Computed values

At the r2SCAN ΔSCF on r2SCAN+rVV10 geometries level, a surface O atom (bonded to Si, and to Ga of the adsorbate; 0.3 Å below the adsorbate-free surface's top heavy atom) beside the adsorbed product of the step O-GaEt2* + O3 → O-GaEt(OOOEt)* (earlier: GaEt3 binds at O-H and loses Et as C2H6) on hydroxylated α-cristobalite SiO₂(101) (single silanols, 4.9 OH/nm²) (surface concentration Γ = 0.61 nm⁻²) (remark: its lab check passed, but had no case like this; the product may have lower forms) shows an O 1s binding energy (referenced to the vacuum level of the adsorbate-free surface, calibrated to one measured line) of 536.53 eV, an O 1s BE shift from the substrate signal of -1.44 eV, an O 1s CLS in the initial-state approximation, relative to the substrate peak of -1.00 eV and a final-state (screening) contribution to the O 1s binding energy shift from the substrate line of -0.44 eV.

At the r2SCAN ΔSCF on r2SCAN+rVV10 geometries level, an O atom (in C8H10O2Ru; bonded to C, and to Hf of the surface) of the adsorbed product of the step Ru(dmbd)(CO)3 → Ru(dmbd)(CO)2* + CO (dmbd = 2,3-dimethylbutadiene) on hydroxylated monoclinic HfO2(-111), with 2.3 terminal OH and 2.3 bridging OH per nm² (coverage 0.76 per nm²) (remark: its lab check passed, but had no case like this; the product may have lower forms) shows an O 1s binding energy (referenced to the vacuum level of the adsorbate-free surface, calibrated to one measured line) of 537.97 eV, an O 1s BE shift from the substrate signal of 2.76 eV, an O 1s CLS in the initial-state approximation, relative to the substrate peak of 2.25 eV and a final-state (screening) contribution to the O 1s binding energy shift from the substrate line of 0.51 eV.